Relaxed structures from a DFT study of these cases:
- a Si vacancy with N in place of C beside it near the interface of SiO2 on the polar faces of 4H-SiC
- a Si vacancy near the interface of SiO2 on the polar faces of 4H-SiC

They can include metastable forms and reference structures, such as a clean host or a free molecule. Learned potentials proposed many of the starting structures, and made any amorphous part.

A periodic cell (C90H8NO63Si119, charge -2, net moment 1 μB), relaxed in HSE06:
281
Lattice="11.0972 0 0 -0.4268 11.089 0 -0.8096 0.6209 25.9901" pbc="T T T"
C 4.056 4.634 0.511
C 3.164 7.626 0.636
C 7.962 1.049 0.741
C 4.934 1.633 0.655
C 0.967 5.301 0.732
C 6.152 6.863 0.71
C 8.269 9.033 0.709
C 10.849 0.115 0.777
C 1.884 2.382 0.769
C 10.012 3.053 0.8
C 7.03 3.892 0.787
C 9.181 6.069 0.813
C 0.18 8.291 0.812
C 5.304 9.818 0.788
C 2.316 10.562 0.771
Si 3.625 2.897 1.247
Si 2.749 5.852 1.188
Si 5.733 5.13 1.309
Si 4.873 8.088 1.346
Si 7.031 10.328 1.288
Si 1.458 0.664 1.397
Si 6.596 2.177 1.366
Si 0.606 3.58 1.401
Si 8.735 4.321 1.405
Si -0.228 6.585 1.449
Si 7.851 7.323 1.361
Si 1.892 8.82 1.36
Si 9.978 9.501 1.391
Si 4.034 11.043 1.376
Si 9.63 1.367 1.514
C 2.751 5.843 3.128
C 6.594 2.152 3.242
C 3.62 2.897 3.163
C 5.725 5.113 3.2
C 7.874 7.321 3.236
C 4.876 8.074 3.219
C 1.904 8.806 3.237
C 7.033 10.315 3.196
C 4.035 11.036 3.246
C 1.467 0.669 3.266
C 9.601 1.389 3.34
C 0.618 3.609 3.268
C 8.735 4.358 3.268
C -0.222 6.572 3.292
C 9.997 9.522 3.262
Si 2.341 4.125 3.832
Si 4.448 6.346 3.839
Si 6.589 8.573 3.848
Si 6.17 0.43 3.876
Si 3.185 1.178 3.87
Si 0.21 1.896 3.935
Si 8.297 2.634 3.904
Si 5.308 3.386 3.854
Si 10.445 4.845 3.906
Si 7.436 5.595 3.865
Si 1.496 7.072 3.864
Si 9.582 7.805 3.898
Si 3.607 9.307 3.88
Si 0.616 10.027 3.892
Si 8.724 10.751 3.913
C 5.311 3.378 5.739
C 2.344 4.122 5.726
C 7.442 5.596 5.742
C 4.456 6.35 5.73
C 1.496 7.072 5.744
C 6.59 8.568 5.734
C 6.17 0.417 5.756
C 3.185 1.171 5.761
C 0.201 1.898 5.797
C 8.296 2.633 5.773
C 10.443 4.85 5.773
C 9.588 7.808 5.767
C 3.609 9.305 5.761
C 0.618 10.031 5.77
C 8.722 10.755 5.782
Si 1.482 0.666 6.415
Si 9.579 1.396 6.398
Si 6.584 2.138 6.391
Si 3.612 2.892 6.398
Si 0.643 3.63 6.393
Si 8.727 4.364 6.386
Si 5.726 5.11 6.365
Si 2.766 5.841 6.394
Si -0.211 6.58 6.386
Si 7.867 7.33 6.367
Si 4.887 8.075 6.404
Si 1.907 8.8 6.4
Si 10.011 9.531 6.412
Si 7.013 10.277 6.412
Si 4.038 11.024 6.407
C 5.722 5.107 8.224
C -0.206 6.585 8.248
C 7.866 7.337 8.221
C 1.48 0.67 8.29
C 9.578 1.394 8.257
C 6.582 2.127 8.26
C 3.614 2.884 8.282
C 0.647 3.631 8.257
C 8.73 4.363 8.252
C 2.766 5.834 8.258
C 4.89 8.084 8.295
C 1.907 8.804 8.259
C 10.009 9.535 8.283
C 7.013 10.282 8.289
C 4.037 11.021 8.288
Si 6.986 3.864 8.846
Si 9.164 6.126 8.837
Si 7.876 0.919 8.93
Si 1.91 2.401 8.931
Si 10.042 3.11 8.857
Si 4.032 4.615 8.923
Si 1.068 5.353 8.931
Si 6.162 6.829 8.885
Si 0.211 8.304 8.92
Si 8.29 9.044 8.908
Si 2.336 10.512 8.918
Si -0.663 11.265 8.913
Si 4.881 1.653 8.953
Si 3.176 7.559 8.967
Si 5.313 9.805 8.972
C 10.048 3.093 10.707
C 6.98 3.835 10.688
C 9.171 6.131 10.677
C 6.307 6.68 10.703
C 3.051 7.516 10.742
N 5.375 10.044 10.713
C 7.894 0.924 10.828
C 1.905 2.401 10.825
C 4.031 4.604 10.817
C 1.045 5.316 10.824
C 0.169 8.314 10.796
C 8.253 9.056 10.792
C 2.357 10.51 10.793
C -0.662 11.273 10.793
C 4.873 1.659 10.868
Si 8.727 4.363 11.089
Si 1.491 0.659 11.4
Si 9.593 1.429 11.45
Si 6.608 2.158 11.445
Si 5.751 5.088 11.408
Si 2.78 5.889 11.437
Si -0.241 6.563 11.392
Si 7.869 7.312 11.418
Si 1.94 8.757 11.408
Si 9.991 9.543 11.388
Si 6.972 10.285 11.425
Si 3.599 2.908 11.495
Si 0.6 3.618 11.454
Si 4.061 10.974 11.451
C 8.74 4.341 12.81
C 10.008 9.559 13.249
C 1.48 0.668 13.255
C 5.815 5.082 13.288
C 2.79 5.857 13.347
C -0.278 6.53 13.292
C 7.901 7.274 13.309
C 1.887 8.79 13.292
C 7.005 10.276 13.316
C 9.59 1.454 13.418
C 6.625 2.174 13.37
C 0.568 3.621 13.407
C 4.035 10.966 13.369
C 3.583 2.916 13.451
C 4.932 8.064 13.694
Si 10.199 4.794 13.831
Si 7.634 5.441 13.786
Si 9.602 7.812 13.838
Si 6.166 0.422 13.946
Si 3.176 1.13 13.929
Si 8.358 2.881 13.858
Si 5.35 3.408 13.948
Si 4.56 6.347 13.941
Si 1.44 7.067 13.88
Si 0.624 10.026 13.862
Si 8.722 10.775 13.902
Si 0.234 1.869 13.98
Si 2.258 4.207 14.021
Si 6.615 8.515 14.006
Si 3.588 9.176 14.054
C 8.726 4.399 15.122
H 1.272 7.115 15.331
O 9.612 7.969 15.473
O 0.633 10.212 15.511
O 8.771 10.547 15.542
O 6.057 0.468 15.573
O 2.965 1.003 15.566
O 0.443 1.656 15.65
O 5.515 3.533 15.596
O 4.707 6.018 15.581
O 7.078 8.587 15.633
O 2.006 4.462 15.656
O 3.177 9.032 15.705
Si 8.562 9.033 16.112
Si 1.54 0.523 16.185
H 8.713 4.436 16.207
Si 5.157 4.806 16.52
Si 6.203 0.785 17.124
H 10.399 1.74 17.052
Si 2.416 5.108 17.082
O 2.463 6.72 17.12
Si 3.033 8.248 17.105
O 7.441 1.8 17.331
O 3.864 4.476 17.448
O 4.883 1.515 17.744
O 6.254 5.184 17.653
O 8.837 8.982 17.692
O 4.508 8.219 17.775
O 1.248 11.458 17.795
O 10.022 1.566 17.926
O 6.038 10.455 17.873
O 2.03 9.022 18.133
O 1.499 4.574 18.32
Si 8.614 2.17 18.368
O 8.724 3.789 18.525
Si 5.566 9.088 18.598
O 8.945 6.5 18.711
Si 8.403 8.02 18.901
Si 1.47 10.302 18.93
O 6.792 8.105 18.976
Si 4.532 2.224 19.156
Si 5.854 5.027 19.243
O 2.963 2.578 19.321
O 5.436 3.493 19.509
Si 8.678 5.094 19.479
Si 1.868 3.708 19.642
H 4.825 5.962 19.69
O 0.058 10.063 19.678
O 8.194 1.468 19.771
O 4.88 9.539 19.986
O 7.202 5.242 20.121
O 0.505 3.024 20.192
O 2.513 10.642 20.154
O 4.96 1.144 20.272
O 9.031 8.613 20.26
Si 4.063 10.746 20.65
O 9.76 4.876 20.659
Si 10.077 9.703 20.816
O 2.418 4.657 20.874
Si 8.669 1.178 21.275
Si -0.535 3.618 21.289
O 9.236 10.987 21.334
O 9.526 2.477 21.743
O 1.053 6.703 21.768
O -0.255 9.014 22.072
O 7.338 0.952 22.196
Si 1.648 5.247 22.173
O 4.52 10.673 22.209
O 0.398 4.23 22.489
Si 0.19 7.64 22.764
Si 5.617 11.529 23.051
O 9.971 6.793 23.225
O 2.53 5.489 23.509
O 5.213 1.565 23.833
O 1.144 7.928 24.047
O 8.834 4.461 24.126
O 4.121 3.701 24.241
O 9.755 2.033 24.339
O 5.067 6 24.319
O 3.928 8.189 24.285
O 6.666 8.254 24.301
O 6.169 10.658 24.283
O 2.625 1.586 24.383
O 2.375 10.121 24.35
O 8.709 10.381 24.358
O -0.003 11.255 24.352
Si 9.591 5.877 24.494
Si 3.674 5.174 24.618
Si 4.08 2.204 24.764
Si 5.31 7.519 24.839
Si 2.434 8.568 24.783
Si 7.308 9.682 24.849
Si 1.496 11.327 24.925
Si 9.63 11.632 24.911
Si 8.796 3.123 25.073
O -0.098 5.674 25.309
O 7.443 2.148 25.353
O 8.548 6.76 25.369
H 0.992 3.012 25.666
H 6.251 4.5 25.684
H -0.649 8.868 25.709
H 4.465 10.452 25.686

A periodic cell (C90H8NO63Si119, charge -3), relaxed in HSE06:
281
Lattice="11.0972 0 0 -0.4268 11.089 0 -0.8096 0.6209 25.9901" pbc="T T T"
C 4.056 4.635 0.511
C 3.164 7.626 0.637
C 7.962 1.049 0.742
C 4.935 1.633 0.655
C 0.968 5.301 0.734
C 6.152 6.864 0.71
C 8.268 9.034 0.708
C 10.848 0.115 0.778
C 1.885 2.383 0.769
C 10.013 3.054 0.8
C 7.03 3.892 0.787
C 9.181 6.069 0.813
C 0.179 8.291 0.812
C 5.304 9.819 0.787
C 2.316 10.563 0.771
Si 2.749 5.852 1.194
Si 3.625 2.897 1.252
Si 5.734 5.13 1.313
Si 7.031 10.329 1.293
Si 1.458 0.665 1.401
Si 6.597 2.178 1.37
Si 0.606 3.58 1.406
Si 8.735 4.322 1.41
Si 7.851 7.323 1.366
Si 4.873 8.089 1.35
Si 1.891 8.82 1.364
Si 9.978 9.501 1.395
Si 4.034 11.044 1.38
Si 9.63 1.367 1.518
Si -0.228 6.585 1.452
C 2.751 5.843 3.128
C 6.594 2.152 3.242
C 3.62 2.898 3.163
C 5.725 5.113 3.199
C 7.874 7.321 3.235
C 4.876 8.074 3.218
C 1.904 8.807 3.236
C 7.033 10.315 3.196
C 4.035 11.037 3.245
C 1.468 0.67 3.266
C 9.601 1.389 3.34
C 0.617 3.61 3.269
C 8.735 4.358 3.268
C -0.222 6.572 3.292
C 9.996 9.523 3.261
Si 2.341 4.125 3.838
Si 4.449 6.346 3.845
Si 6.17 0.43 3.881
Si 3.185 1.178 3.875
Si 0.21 1.897 3.94
Si 8.297 2.635 3.91
Si 5.308 3.387 3.859
Si 10.444 4.846 3.912
Si 7.437 5.596 3.872
Si 1.496 7.072 3.869
Si 9.582 7.805 3.904
Si 6.589 8.572 3.855
Si 3.607 9.307 3.886
Si 0.616 10.027 3.896
Si 8.724 10.751 3.919
C 5.312 3.378 5.738
C 2.345 4.123 5.727
C 7.442 5.597 5.743
C 4.457 6.35 5.729
C 1.496 7.073 5.743
C 6.59 8.567 5.734
C 6.17 0.417 5.756
C 3.185 1.172 5.761
C 0.201 1.898 5.798
C 8.296 2.634 5.775
C 10.443 4.851 5.774
C 9.589 7.808 5.766
C 3.61 9.304 5.759
C 0.618 10.032 5.768
C 8.722 10.755 5.783
Si 1.482 0.667 6.42
Si 9.577 1.396 6.404
Si 6.584 2.138 6.398
Si 3.614 2.893 6.404
Si 0.643 3.632 6.4
Si 8.726 4.367 6.395
Si 5.727 5.112 6.378
Si 2.768 5.843 6.4
Si -0.21 6.582 6.394
Si 7.867 7.331 6.38
Si 4.888 8.073 6.419
Si 1.908 8.801 6.405
Si 10.011 9.53 6.419
Si 7.012 10.274 6.418
Si 4.038 11.022 6.413
C 5.722 5.107 8.223
C -0.203 6.585 8.25
C 7.87 7.34 8.219
C 1.48 0.672 8.29
C 9.577 1.394 8.258
C 6.582 2.127 8.262
C 3.614 2.885 8.283
C 0.647 3.633 8.259
C 8.73 4.364 8.254
C 2.769 5.835 8.257
C 4.893 8.075 8.291
C 1.906 8.807 8.257
C 10.011 9.536 8.283
C 7.011 10.28 8.289
C 4.037 11.02 8.289
Si 7.873 0.914 8.934
Si 1.912 2.403 8.933
Si 10.04 3.113 8.861
Si 6.983 3.87 8.86
Si 4.04 4.62 8.928
Si 1.074 5.357 8.937
Si 9.162 6.13 8.851
Si 0.213 8.304 8.926
Si 8.288 9.037 8.912
Si 2.335 10.511 8.919
Si -0.663 11.264 8.916
Si 4.882 1.651 8.956
Si 6.176 6.822 8.952
Si 3.18 7.565 8.974
Si 5.31 9.789 8.975
C 10.049 3.09 10.708
C 6.985 3.814 10.695
C 9.202 6.127 10.684
C 6.293 6.706 10.713
C 3.014 7.523 10.735
N 5.369 10.051 10.71
C 7.895 0.909 10.83
C 1.909 2.401 10.826
C 4.045 4.609 10.816
C 1.058 5.31 10.826
C 0.158 8.32 10.798
C 8.252 9.046 10.789
C 2.351 10.512 10.793
C -0.662 11.272 10.793
C 4.872 1.657 10.868
Si 8.725 4.367 11.086
Si 1.49 0.66 11.398
Si 9.591 1.425 11.445
Si 6.613 2.152 11.44
Si 5.785 5.139 11.376
Si 2.792 5.895 11.428
Si -0.232 6.559 11.388
Si 7.832 7.276 11.382
Si 1.926 8.756 11.403
Si 9.977 9.538 11.384
Si 6.97 10.265 11.418
Si 4.057 10.973 11.447
Si 3.607 2.919 11.487
Si 0.602 3.618 11.451
C 8.743 4.339 12.809
C 10.004 9.558 13.247
C 1.479 0.668 13.256
C 5.82 5.083 13.282
C 2.793 5.858 13.343
C -0.273 6.528 13.292
C 7.901 7.269 13.301
C 1.882 8.791 13.293
C 7.002 10.269 13.313
C 9.589 1.452 13.416
C 6.626 2.168 13.368
C 3.585 2.917 13.447
C 0.57 3.62 13.407
C 4.032 10.968 13.368
C 4.924 8.068 13.722
Si 10.199 4.794 13.827
Si 7.633 5.444 13.777
Si 9.596 7.805 13.826
Si 6.165 0.419 13.937
Si 3.176 1.134 13.922
Si 8.358 2.88 13.853
Si 5.356 3.413 13.934
Si 4.564 6.346 13.929
Si 1.442 7.065 13.875
Si 0.618 10.023 13.857
Si 8.717 10.772 13.894
Si 0.231 1.87 13.975
Si 2.263 4.209 14.01
Si 6.614 8.504 13.996
Si 3.583 9.178 14.052
C 8.73 4.395 15.12
H 1.28 7.11 15.329
O 9.618 7.969 15.467
O 0.627 10.213 15.511
O 8.768 10.549 15.54
O 6.055 0.463 15.57
O 2.963 1.008 15.564
O 5.513 3.522 15.592
O 4.692 6.008 15.579
O 7.079 8.583 15.633
O 0.436 1.655 15.652
O 2.014 4.458 15.654
O 3.16 9.047 15.714
Si 8.564 9.03 16.099
Si 1.538 0.523 16.175
H 8.72 4.429 16.205
Si 5.158 4.798 16.506
H 10.395 1.729 17.033
Si 6.199 0.785 17.114
Si 2.426 5.108 17.074
O 2.466 6.719 17.131
Si 3.029 8.249 17.1
O 7.436 1.802 17.333
O 3.872 4.472 17.454
O 6.257 5.177 17.644
O 4.881 1.514 17.743
O 8.841 8.983 17.684
O 4.504 8.222 17.776
O 1.249 11.456 17.791
O 10.024 1.575 17.916
O 6.037 10.461 17.876
O 2.029 9.014 18.145
O 1.506 4.574 18.317
Si 8.614 2.17 18.36
O 8.723 3.788 18.531
Si 5.566 9.091 18.591
O 8.945 6.501 18.712
Si 8.404 8.024 18.89
Si 1.472 10.304 18.924
O 6.793 8.109 18.974
Si 4.534 2.225 19.152
Si 5.85 5.026 19.229
O 2.965 2.577 19.328
O 5.438 3.493 19.511
Si 8.673 5.096 19.477
Si 1.871 3.711 19.637
H 4.822 5.961 19.678
O 0.062 10.07 19.683
O 8.202 1.466 19.766
O 4.884 9.54 19.985
O 7.195 5.247 20.116
O 0.504 3.03 20.188
O 2.515 10.647 20.151
O 4.963 1.146 20.271
O 9.033 8.615 20.253
Si 4.066 10.748 20.644
O 9.753 4.878 20.661
Si 10.077 9.703 20.812
O 2.419 4.658 20.874
Si 8.671 1.178 21.27
Si -0.537 3.622 21.285
O 9.235 10.985 21.336
O 9.529 2.477 21.74
O 1.053 6.703 21.769
O -0.258 9.012 22.071
O 7.339 0.956 22.192
Si 1.648 5.246 22.172
O 4.521 10.676 22.206
O 0.397 4.231 22.486
Si 0.189 7.639 22.765
Si 5.618 11.532 23.048
O 9.971 6.792 23.226
O 2.529 5.488 23.51
O 5.213 1.568 23.831
O 1.144 7.928 24.045
O 8.836 4.46 24.125
O 4.119 3.701 24.239
O 9.755 2.033 24.339
O 5.064 6.002 24.317
O 3.926 8.189 24.285
O 6.663 8.257 24.3
O 2.372 10.12 24.35
O 6.17 10.661 24.279
O 2.627 1.584 24.381
O 8.708 10.383 24.358
O -0.002 11.257 24.352
Si 9.591 5.876 24.496
Si 3.673 5.174 24.622
Si 4.081 2.205 24.767
Si 5.308 7.52 24.843
Si 2.433 8.568 24.787
Si 7.307 9.684 24.852
Si 1.496 11.327 24.928
Si 9.63 11.632 24.915
Si 8.797 3.123 25.076
O -0.097 5.677 25.308
O 7.444 2.149 25.352
O 8.544 6.758 25.367
H 0.991 3.013 25.666
H 6.252 4.5 25.684
H -0.649 8.868 25.708
H 4.466 10.453 25.685
